Calculated properties

| Crystal | Symmetry | Method | Result |
|---|---|---|---|
| GdReB4 | Pbam | DFT-r2SCAN | elastic modulus c$_{11}$ 510 GPa; elastic modulus c$_{12}$ 95.1 GPa; elastic modulus c$_{13}$ 104 GPa; elastic modulus c$_{22}$ 510 GPa; elastic modulus c$_{23}$ 110 GPa; elastic modulus c$_{33}$ 469 GPa |
| K$_2$Sc$_2$ZrS$_6$ | C2/m | r²SCAN+rVV10 | elastic modulus c$_{11}$ 105 GPa; elastic modulus c$_{12}$ 27.9 GPa; elastic modulus c$_{13}$ 19.3 GPa; elastic modulus c$_{22}$ 109 GPa; elastic modulus c$_{23}$ 21.4 GPa; elastic modulus c$_{33}$ 67.6 GPa |
| Tm$_5$Re$_2$O$_{12}$ | C2/m | DFT-r2SCAN | elastic modulus c$_{44}$ 66.4 GPa; elastic modulus c$_{55}$ 91.0 GPa; elastic modulus c$_{66}$ 65.7 GPa; elastic modulus c$_{15}$ -0.4 GPa; elastic modulus c$_{25}$ 4.9 GPa; elastic modulus c$_{35}$ -12.0 GPa |
| alpha-mercury(II) chromate | - | DFT-r2SCAN | elastic modulus c$_{44}$ 13.0 GPa; elastic modulus c$_{55}$ 16.4 GPa; elastic modulus c$_{66}$ 21.3 GPa; elastic modulus c$_{15}$ -5.3 GPa; elastic modulus c$_{25}$ -4.2 GPa; elastic modulus c$_{35}$ -1.0 GPa |
| CaLa2In2 | P4/mbm | DFT-r2SCAN | elastic modulus c$_{11}$ 71.2 GPa; elastic modulus c$_{12}$ 24.6 GPa; elastic modulus c$_{13}$ 38.5 GPa; elastic modulus c$_{33}$ 49.6 GPa; elastic modulus c$_{44}$ 31.9 GPa; elastic modulus c$_{66}$ 34.8 GPa |
| Y$_5$S$_7$ | C2/m | DFT-r2SCAN | elastic modulus c$_{46}$ -0.9 GPa |
| Y2Pd12Si7 | P-3 | DFT-r2SCAN | elastic modulus c$_{11}$ 252 GPa; elastic modulus c$_{12}$ 123 GPa; elastic modulus c$_{13}$ 137 GPa; elastic modulus c$_{33}$ 191 GPa; elastic modulus c$_{44}$ 80.6 GPa; elastic modulus c$_{14}$ -4.5 GPa |
| Sc$_4$TaRu$_5$ | P4/mmm | DFT-r2SCAN | elastic modulus c$_{11}$ 332 GPa; elastic modulus c$_{12}$ 102 GPa; elastic modulus c$_{13}$ 98.3 GPa; elastic modulus c$_{33}$ 296 GPa; elastic modulus c$_{44}$ 59.5 GPa; elastic modulus c$_{66}$ 63.0 GPa |
| Ba$_2$SeF$_2$ | Fddd | r²SCAN+rVV10 | elastic modulus c$_{44}$ 20.6 GPa; elastic modulus c$_{55}$ 13.2 GPa; elastic modulus c$_{66}$ 20.8 GPa |
| SnBS$_3$ | P2$_1$/c | r²SCAN+rVV10 | elastic modulus c$_{46}$ 3.7 GPa |
| WMoAl2 | P4mm | DFT-r2SCAN | elastic modulus c$_{11}$ 327 GPa; elastic modulus c$_{12}$ 110 GPa; elastic modulus c$_{13}$ 134 GPa; elastic modulus c$_{33}$ 294 GPa; elastic modulus c$_{44}$ 147 GPa; elastic modulus c$_{66}$ 135 GPa |
| Fe$_2$TiO$_4$ (ferrous orthotitanate) | C2/c | r²SCAN+U | elastic modulus c$_{46}$ -16.1 GPa |